DFT results

compound & system & functional & remark & result \\
\hline
gas-phase formation of CoCl(CO)₃ and BCl₂CH₂CHCH₂ from Co(CH₂CHCH₂)(CO)₃ and BCl₃ via ligand exchange & - & PBE0-D3(BJ)//ωB97X-D3(BJ) (ωB97X-V for some structures) & not checked against measurements; part of the path wasn't followed, so the barrier may be higher & enthalpy of the singlet transition state for step 2 of 2 relative to the separated reactants at 298 K 5.9 kJ mol⁻¹ \\
gas-phase protolysis Ru(dmpd)2 + HI → Ru(dmpd)I + Hdmpd & Hdmpd: 2,4-dimethyl-1,3-pentadiene, dmpd: 2,4-dimethylpentadienyl & PBE0-D3(BJ)//ωB97X-D3(BJ) & the same calculation in ωB97M-V missed its lab check on activation energies & enthalpy of the singlet transition state for step 2 of 2 relative to the separated reactants at 298 K 1.0 kJ mol⁻¹ \\
the gas-phase reaction Ru(cyclo[CHCHCHCHN])(EtCp) + SiH(OSiH3)3 → RuH(cyclo[CHCHCHCHN]) + Si(OSiH3)3(cyclo[C(CH2CH3)CHCHCHCH]) & second reactant: a molecular model of a hydride; surface modeled: silica & PW6B95-D3(BJ)//ωB97X-D3(BJ) & not checked against measurements & enthalpy of the singlet transition state for step 1 of 2 relative to the separated reactants at 298 K 75.8 kJ mol⁻¹ \\
gas-phase addition MoO₂(acac)2 + NH₃ -> Mo(NH₂O)(acac)2(OH), where acac is acetylacetonate & acac: acetylacetonate & r2SCAN-D4//ωB97X-D3(BJ) & not checked against measurements; DFT didn't confirm the whole path; part of the path wasn't followed, so the barrier may be higher & enthalpy of the singlet transition state for step 1 of 2 relative to the separated reactants at 298 K 252.9 kJ mol⁻¹ \\
gas-phase oxidative addition Ru(cymene) + HF → RuH(cymene)F & cymene: p-cymene & PBE0-D3(BJ)//ωB97X-D3(BJ) (ωB97X-V for some structures) & the same calculation in ωB97M-V missed its lab check on activation energies; one step's saddle wasn't found in DFT & enthalpy of the singlet transition state for step 2 of 2 relative to the separated reactants at 298 K 23.0 kJ mol⁻¹ \\
the gas-phase reaction Ru(C2H5)Cp(CO)2 + SiH3NHSiH3 → Ru(N(SiH3)2)Cp(CO)2 + C2H6 & second reactant: a molecular model of an imide bridge; surface modeled: silicon nitride & PW6B95-D3(BJ)//ωB97X-D3(BJ) & not checked against measurements; one step's saddle wasn't found in DFT & enthalpy of the singlet transition state for step 1 of 2 relative to the separated reactants at 298 K 188.1 kJ mol⁻¹ \\
gas-phase formation of BBr₂Cl and BBrCl₂ from BBr₃ and BCl₃ via ligand exchange & - & PW6B95-D3(BJ)//ωB97X-D3(BJ) & not checked against measurements & enthalpy of the singlet transition state for step 2 of 2 relative to the separated reactants at 298 K 60.1 kJ mol⁻¹ \\
gas-phase ligand exchange Rh(acac)(cod) + Al(CH3)2Cl → Rh(cod)Cl + Al(acac)(CH3)2 & acac: acetylacetonate, cod: 1,5-cyclooctadiene & ωB97M-V//ωB97X-D3(BJ) & not checked against measurements & enthalpy of the singlet transition state for step 1 of 2 relative to the separated reactants at 298 K -42.6 kJ mol⁻¹ \\